{"compound": "Mo2VW2", "space_group": "No. 166", "method": "r2SCAN", "mean interband ε2 from 800 to 2500 nm": 31}
{"compound": "In4MgSr5", "space_group": "No. 123", "method": "r2SCAN", "mean Bader basin volume (Sr) [Å³]": 22.6, "mean Bader basin volume (Mg) [Å³]": 44.1, "mean Bader basin volume (In) [Å³]": 45.9}
{"compound": "Li4P4Sr3", "space_group": "No. 71", "method": "r2SCAN", "energy above hull [meV/atom]": 0.0, "cohesive energy [eV/atom]": 3.38, "density [g/cm³]": 3.13}
{"compound": "AgBiCl6Mg", "space_group": "No. 163", "method": "r2SCAN+rVV10", "mean Bader charge (Ag) [e]": 0.67, "mean Bader charge (Bi) [e]": 1.75, "mean Bader charge (Mg) [e]": 1.74, "mean Bader charge (Cl) [e]": -0.69}